Computed values

- CuAsSe (Pnma), (100) surface, 17.4 Å film: hybrid DFT (HSE06) ionization potential (IP) 4.71 eV
- magnesium platinum arsenide (MgPtAs) (F$\bar{4}$3m), neutral arsenic-on-platinum antisite, 48-atom cell: r2SCAN+SOC (remark: doubtful) average DOS within approximately ±0.4 eV of the Fermi level 0.351 states/eV per atom
- titanium platinum nickel silicide (Ti$_{3}$Pt$_{2}$NiSi$_{3}$) (Imm2): hybrid DFT (HSE06) conduction-band effective mass 1.19 m_e
- lanthanum yttrium lutetium silicide (LaY$_{6}$LuSi$_{8}$) (Cm): hybrid DFT (HSE06) calculated energy band gap 0.00 eV
- gallium tantalate (Pbcn), (010) surface, 5.8 Å film: DFT (PBEsol) surface energy σ 0.64 J/m^2
- strontium trisulfide (Aea2), (010) surface, 12.1 Å film: v2-sregTM calculated energy band gap 1.40 eV
- zirconium nickel germanide (ZrNi$_{3}$Ge$_{2}$) (P6$_{3}$/mmc), (10$\bar{1}$0) surface, 6.8 Å film: hybrid DFT (HSE06) (remark: doubtful: it includes the strain energy of another functional's geometry) surface energy σ 1.96 J/m^2
- In4P3Sb (R3m), neutral Sb vacancy, 32-atom cell: r2SCAN+D3(BJ) (remark: doubtful: the moment doesn't fit the electron count, so bands are partly filled on this k-mesh) net magnetic moment of the simulation cell (spin only) 0.556 Bohr magnetons, highest spin moment of any atom 0.052 Bohr magnetons
- TiCo5Al4 (P4/mmm): MACE-MPA-0 (machine-learned potential) formation enthalpy -0.57 eV per atom
- iron nickel boride (Fe$_{5}$Ni$_{3}$B$_{4}$) (Amm2), neutral iron-on-nickel antisite (next to 4 B, 5 Fe and 6 Ni), 36-atom cell, from the pure elements: DFT (PBEsol) formation energy -0.21 eV
- zinc orthovanadate (Cmce), hydrogen at the oxygen position (4-fold site), 1 in 16: DFT-LDA (remark: doubtful: it includes the strain energy of another functional's geometry) energy of substitution 4.88 eV
- Ca2Ag, (10-10) film, about 7 Å thick: DFT (r2SCAN) electron work function 2.76 eV
- CaCu2O3 (Pmmn), (100) surface, 8.1 Å film: DFT (PBEsol) ionization potential (IP) 4.30 eV
- Hf$_{4}$BC$_{3}$ (Pm$\bar{3}$m), oxygen at the boron position, 1 in 4: DFT (PBEsol) energy of substitution -5.59 eV
- alpha-tellurium dioxide (P4$_{1}$2$_{1}$2), molybdenum at the tellurium position, 25% Mo: DFT (PBEsol) net magnetic moment of the simulation cell (spin only) 2 Bohr magnetons
- Zr-Ag-Al compound ZrAgAl (P$\bar{6}$2m): DFT (PBEsol) lowest Γ-point phonon frequency excluding acoustic modes (imaginary reported as negative) 91.97 1/cm
- calcium manganese phosphide (Ca$_{5}$MnP$_{4}$) (Cm), (010) surface, 4.0 Å film: r2SCAN+rVV10 (remark: not the ground state; doubtful: it includes the strain energy of another functional's geometry) surface energy σ 0.82 J/m^2
- CdSn2S3 (Imm2), sheet, 2 layers: r2SCAN+rVV10 E$_{vac}$ − E$_{CBM}$ 3.62 eV
- titanium platinum silicide (Ti$_{2}$PtSi$_{2}$) (P4/mbm): HSE12s calculated energy band gap 0.00 eV
- Hf-Ni-Sn compound Hf$_{2}$Ni$_{9}$Sn (P4/mmm), neutral nickel monovacancy (site 1 of 4), 48-atom cell, from the pure elements: DFT (PBEsol) formation energy 1.14 eV
- Ta2W, (001) film, about 10 Å thick: HSEsol calculated energy band gap 0.00 eV
- TiAl6 (C2/m), (100) surface, 4.7 Å film: PET-MAD-S 1.6 (machine-learned potential) surface energy σ 1.02 J/m^2
- HfTeH$_{2}$ (R3m), iodine at the tellurium position, 1 in 16: DFT-LDA (remark: doubtful: it includes the strain energy of another functional's geometry) energy of substitution 0.40 eV
- barium arsenide (Ba$_{2}$As) (Fm$\bar{3}$m), (110) surface, 8.2 Å film: DFT (r2SCAN) average nearest-neighbor distance ⟨d$_{NN}$⟩ 3.336 Å, extent of the slab's atomic coordinates along the surface normal 5.524 Å, minimum distance between any two atoms 3.313 Å
- Zr-Ru-In compound Zr$_{2}$Ru$_{3}$In (P4/mmm), gold at the ruthenium position (next to 6 Ru and 8 Zr), 1 in 12: DFT (r2SCAN) average DOS within approximately ±0.4 eV of the Fermi level 0.323 states/eV per atom
- Hf-Rh-Cu compound Hf$_{4}$RhCu (P4/mmm): DFT (r2SCAN) average DOS within approximately ±0.4 eV of the Fermi level 0.649 states/eV per atom
- Ru-Pt-Au compound RuPt$_{2}$Au (R$\bar{3}$m), (11$\bar{2}$0) surface, 4.1 Å film: DFT (r2SCAN) average DOS within approximately ±0.2 eV of the Fermi level 1.348 states/eV per atom
- Hf-Al-Pb compound Hf$_{5}$AlPb$_{2}$, (101)-cut slab, about 7 Å thick: hybrid DFT (HSE06) average DOS within approximately ±0.2 eV of the Fermi level 0.492 states/eV per atom
- Cu2MnZrS4 (Fmm2), neutral Cu vacancy, 32-atom cell: hybrid DFT (HSE06) (remark: doubtful) highest spin moment of any atom 4.318 Bohr magnetons
- ordered GaTe$_{0.5}$Se$_{0.5}$ (P$\bar{1}$), cadmium at the gallium position (site 3 of 4), 1 in 16: DFT-LDA (remark: doubtful) net magnetic moment of the simulation cell (spin only) 0.000 Bohr magnetons, highest spin moment of any atom 0.000 Bohr magnetons
- TiAl3-type Pd$_{3}$In, rhenium at the indium position, 1 in 8: hybrid DFT (HSE06) average DOS within approximately ±0.4 eV of the Fermi level 0.348 states/eV per atom
- Ag-Cu-Ga compound AgCuGa$_{4}$ (P4/mmm): MACE-MPA-0 (machine-learned potential) formation enthalpy -0.05 eV per atom